Simulation summary

Crystal  Space group  Case  Theory  Remark  Substitution energy E_sub [eV]
Ni-Au-Al compound Ni4AuAl3  P4/mmm, no. 123  zinc-for-aluminum substitution (site 1 of 3), 1 in 12  DFT (LDA)  doubtful: it includes the strain energy of another functional's geometry  0.81
copper iron antimonide (CuFeSb)  R-3m, no. 166  lithium-for-copper substitution (6-fold site), 1 in 8  SOGGA  doubtful: it includes the strain energy of another functional's geometry  -0.22
niobium(IV) sulfide  P-6m2, no. 187  phosphorus-for-sulfur substitution (site 3 of 4), 1 in 24  optPBE-vdW  -  1.91
lanthanum palladium gold phosphide (La2Pd3AuP4)  C222, no. 21  selenium-for-phosphorus substitution (site 2 of 3), 1 in 12  PET-OMat-S (machine-learned potential)  -  0.45
gold(II) fluoride  Cmce, no. 64  zinc-for-gold substitution, 1 in 8  DFT (r2SCAN)  doubtful: it includes the strain energy of another functional's geometry  -3.99
bismuth thallium fluoride (BiTlF6)  R-3, no. 148  lead-for-bismuth substitution, 1 in 4  DFT (r2SCAN)  -  1.60
ZrI2  -  Cl substituting for I (site 1 of 2) in a sheet, 1 in 24  hybrid DFT (HSE06)  -  -0.85
Ta-Cr compound Ta4Cr3  Cmmm, no. 65  niobium-for-tantalum substitution (15-fold site), 1 in 16  DFT (r2SCAN)  -  0.15